According to scalar-relativistic r²SCAN, the Fe–Sb pair (neutral atoms, isolated) (pair potential normalized to the Coulomb repulsion of the bare nuclei, lowest electronic state obtained) (remark: not checked against measurements) has a screening function (0.7 Å apart) of 0.0232, a screening function (0.8 Å apart) of 0.0163, a screening function (0.9 Å apart) of 0.0118, a screening function (1 Å apart) of 0.00843, a screening function (1.1 Å apart) of 0.00592 and a screening function (1.2 Å apart) of 0.00414.
According to scalar-relativistic r²SCAN, the Be–Ni pair (neutral atoms, isolated) (pair potential normalized to the Coulomb repulsion of the bare nuclei, lowest electronic state obtained) (remark: not checked against measurements) has a screening function (0.35 Å apart) of 0.138, a screening function (0.4 Å apart) of 0.112, a screening function (0.45 Å apart) of 0.0920, a screening function (0.5 Å apart) of 0.0759, a screening function (0.6 Å apart) of 0.0507 and a screening function (0.7 Å apart) of 0.0331.
According to scalar-relativistic r²SCAN, the N–Sc pair (neutral atoms, isolated) (pair potential normalized to the Coulomb repulsion of the bare nuclei, lowest electronic state obtained) (remark: not checked against measurements) has a screening function (0.9 Å apart) of 0.0148, a screening function (1 Å apart) of 0.00863, a screening function (1.1 Å apart) of 0.00452, a screening function (1.2 Å apart) of 0.00169, a screening function (1.3 Å apart) of -0.000343 and a screening function (1.4 Å apart) of -0.00178.
At the scalar-relativistic r²SCAN level, the Br–Xe pair (neutral atoms, isolated) (pair potential normalized to the Coulomb repulsion of the bare nuclei, lowest electronic state obtained) (remark: not checked against measurements) shows a screening function (1.3 Å apart) of 0.00380, a screening function (1.4 Å apart) of 0.00285, a screening function (1.5 Å apart) of 0.00214, a screening function (1.6 Å apart) of 0.00160, a screening function (1.8 Å apart) of 0.000903 and a screening function (2 Å apart) of 0.000489.
At the scalar-relativistic r²SCAN level, an isolated pair of neutral Ne and Au atoms (lowest electronic state found, the interaction energy over the bare nuclei's repulsion) (remark: not checked against measurements) shows a screening function (0.6 Å apart) of 0.0348, a screening function (0.7 Å apart) of 0.0237, a screening function (0.8 Å apart) of 0.0165, a screening function (0.9 Å apart) of 0.0116, a screening function (1 Å apart) of 0.00817 and a screening function (1.1 Å apart) of 0.00574.
At the scalar-relativistic r²SCAN level, an isolated pair of neutral Zn and Ta atoms (lowest electronic state found, the interaction energy over the bare nuclei's repulsion) (remark: not checked against measurements) shows a screening function (0.35 Å apart) of 0.0857, a screening function (0.4 Å apart) of 0.0659, a screening function (0.45 Å apart) of 0.0518, a screening function (0.5 Å apart) of 0.0413, a screening function (0.6 Å apart) of 0.0264 and a screening function (0.7 Å apart) of 0.0167.
According to scalar-relativistic r²SCAN, an isolated pair of neutral N and Ar atoms (lowest electronic state found, the interaction energy over the bare nuclei's repulsion) (remark: not checked against measurements) has a screening function (2.4 Å apart) of 0.000496, a screening function (2.6 Å apart) of 0.000246, a screening function (2.8 Å apart) of 0.000112 and a screening function (3 Å apart) of 4.31e-05.
According to scalar-relativistic r²SCAN, the Xe–Bi pair (neutral atoms, isolated) (pair potential normalized to the Coulomb repulsion of the bare nuclei, lowest electronic state obtained) (remark: not checked against measurements) has a screening function (0.9 Å apart) of 0.00877, a screening function (1 Å apart) of 0.00627 and a screening function (1.1 Å apart) of 0.00452.
At the scalar-relativistic r²SCAN level, the Be–Sn pair (neutral atoms, isolated) (pair potential normalized to the Coulomb repulsion of the bare nuclei, lowest electronic state obtained) (remark: not checked against measurements) shows a screening function (1.5 Å apart) of 0.00313, a screening function (1.6 Å apart) of 0.00197, a screening function (1.8 Å apart) of 0.000317, a screening function (2 Å apart) of -0.000628 and a screening function (2.2 Å apart) of -0.00109.
At the scalar-relativistic r²SCAN level, the Zn–Ge pair (neutral atoms, isolated) (pair potential normalized to the Coulomb repulsion of the bare nuclei, lowest electronic state obtained) (remark: not checked against measurements) shows a screening function (2 Å apart) of -3.77e-05 and a screening function (2.2 Å apart) of -0.000142.
At the scalar-relativistic r²SCAN level, the Mo–Ba pair (neutral atoms, isolated) (pair potential normalized to the Coulomb repulsion of the bare nuclei, lowest electronic state obtained) (remark: not checked against measurements) shows a screening function (2.4 Å apart) of -1.2e-05 and a screening function (2.6 Å apart) of -3.7e-05.
According to scalar-relativistic r²SCAN, an isolated pair of neutral Ar and Mo atoms (lowest electronic state found, the interaction energy over the bare nuclei's repulsion) (remark: not checked against measurements) has a screening function (0.6 Å apart) of 0.0441, a screening function (0.7 Å apart) of 0.0317, a screening function (0.8 Å apart) of 0.0228, a screening function (0.9 Å apart) of 0.0160, a screening function (1 Å apart) of 0.0114 and a screening function (1.1 Å apart) of 0.00833.
At the scalar-relativistic r²SCAN level, the Si–Ni pair (neutral atoms, isolated) (pair potential normalized to the Coulomb repulsion of the bare nuclei, lowest electronic state obtained) (remark: not checked against measurements) shows a screening function (0.2 Å apart) of 0.265, a screening function (0.25 Å apart) of 0.210, a screening function (0.3 Å apart) of 0.165, a screening function (0.35 Å apart) of 0.130, a screening function (0.4 Å apart) of 0.104 and a screening function (0.45 Å apart) of 0.0834.
According to scalar-relativistic r²SCAN, an isolated pair of neutral Na and Tc atoms (lowest electronic state found, the interaction energy over the bare nuclei's repulsion) (remark: not checked against measurements; r2SCAN's free Tc atom has a configuration that isn't the lowest in CCSD(T)) has a screening function (1.4 Å apart) of 0.00333, a screening function (1.5 Å apart) of 0.00239, a screening function (1.6 Å apart) of 0.00176, a screening function (1.8 Å apart) of 0.000905, a screening function (2 Å apart) of 0.000380 and a screening function (2.2 Å apart) of 4.87e-05.
According to scalar-relativistic r²SCAN, the Zn–Zr pair (neutral atoms, isolated) (pair potential normalized to the Coulomb repulsion of the bare nuclei, lowest electronic state obtained) (remark: not checked against measurements; r2SCAN's free Zr atom has a configuration that isn't the lowest in CCSD(T)) has a screening function (1.6 Å apart) of 0.00102, a screening function (1.8 Å apart) of 0.000502, a screening function (2 Å apart) of 0.000209, a screening function (2.2 Å apart) of 4.25e-05, a screening function (2.4 Å apart) of -4.74e-05 and a screening function (2.6 Å apart) of -8.99e-05.
At the scalar-relativistic r²SCAN level, the Sb–Hg pair (neutral atoms, isolated) (pair potential normalized to the Coulomb repulsion of the bare nuclei, lowest electronic state obtained) (remark: not checked against measurements) shows a screening function (1.5 Å apart) of 0.00102, a screening function (1.6 Å apart) of 0.000712, a screening function (1.8 Å apart) of 0.000339, a screening function (2 Å apart) of 0.000155, a screening function (2.2 Å apart) of 6.85e-05 and a screening function (2.4 Å apart) of 2.82e-05.